First-principles data

DFT (PBEsol) gives the (11-20) surface of BaSrF2 [R-3m] (6.6 Å film) a surface energy of 0.4 J/m².
r2SCAN meta-GGA predicts that Al3Ga3PAs5 [R3] has a hole mass (harmonic mean over directions) of 0.252 m_e and a median energy of the optical transitions of 4.615 eV.
DFT-LDA gives S substituting for Te in Y10In3Te3 [P-62m] (1 in 6) a density of states within about 0.4 eV of the Fermi level of 0.814 states/eV per atom.
r²SCAN+rVV10 gives W substituting for Nb (site 1 of 2) in NbSe2 [P63/mmc] (6.25% W) a density of states within about 0.4 eV of the Fermi level of 0.601 states/eV per atom.
DFT (PBEsol) predicts that a neutral Sn-on-Ag antisite in MgAg2Sn [P4/mmm] (32-atom cell, from the pure elements) has a defect formation energy of 0.6 eV.
HSE06 hybrid DFT predicts that the (110) face of Ta₃Ru₄Al [P4/mmm] (10.8 Å film) has a work function of 4.7 eV.
HSE06+D3(BJ) predicts that Si_Ga in GaI₂ [C2/m] (1 in 8) has a calculated widest gap near the Fermi level of 1.062 eV and a calculated gap between filled and empty levels of 0.000 eV.
DFT (PBEsol) gives V_Mo (q = 0) in Ta₃W₄Mo [R3] (32-atom cell) a density of states within about 0.4 eV of the Fermi level of 0.785 states/eV per atom.
DFT-LDA predicts that the (0001) face of Cs₂TaBr₆ [P3̄m1] (18.8 Å film) has a density of states within about 0.2 eV of the Fermi level of 1.102 states/eV per atom.
HSE06 hybrid DFT predicts that ordered Mg₀.₈Cd₀.₂Te [R3m] has a calculated smallest direct gap of 2.531 eV.
r2SCAN meta-GGA gives Cl_C in C [Fd3̄m] (1 in 54) a substitution energy of 15.6 eV.
rVV10 gives TaNbAgS₄ [P3m1] a lowest optical phonon at the zone centre (negative if imaginary) of 27.87 cm⁻¹.
SOGGA gives the (010) face of In₅Se [Cm] (7.7 Å film) (remark: doubtful: it includes the strain energy of another functional's geometry) a surface energy of 0.4 J/m².
r²SCAN+SOC gives S_N (site 6 of 6) in HfTa₃N₆ [P2₁/m] (1 in 24) a density of states within about 0.4 eV of the Fermi level of 0.226 states/eV per atom.
GAM gives Cd_Zn in Sc₄AgZn [P4/mmm] (1 in 4) a substitution energy of 0.3 eV.
HSE06 hybrid DFT gives Li_Ga in LaScGa₂ [P4/mmm] (25% Li) a density of states within about 0.4 eV of the Fermi level of 0.482 states/eV per atom.
HSE06 hybrid DFT gives a (0001)-cut slab of Cr₃N₂ (about 7 Å thick) a density of states within about 0.2 eV of the Fermi level of 0.560 states/eV per atom.
r2SCAN meta-GGA predicts that the (100) face of TiTa₂NbC₄ [I4̄m2] (4.4 Å film) has a surface energy of 1.9 J/m².
r²SCAN+rVV10 gives Br substituting for S (site 1 of 2) in PbSnSSe [Cm] (1 in 9) (remark: doubtful) a substitution energy of 0.1 eV.
DFT (PBEsol) predicts that CdGaNO [Pca21] has a mean electron mass of 0.11 electron masses.
DFT (PBEsol) predicts that Rb2WClBr5 [I4mm] has a density of states within about 0.4 eV of the Fermi level of 0.785 states/eV per atom.
DFT (PBEsol) gives V_Mn (q = 0) (site 2 of 2) in MgMn₂P₂O₈F₂ [P1] (30-atom cell, from the pure elements) (remark: doubtful: the cell isn't fully relaxed) a defect formation energy of 5.1 eV.
vdW-DF2 predicts that a neutral I vacancy in matlockite-type BaFI [P4/nmm] (24-atom cell) (remark: doubtful) has a net spin moment of the cell of 0.054 μB and a largest spin moment on one atom of 0.006 μB.
LAK predicts that Cd_Ge in quartz-type GeO₂ (1 in 9) has a net spin moment of the cell of 2 μB and a largest spin moment on one atom of 0.708 μB.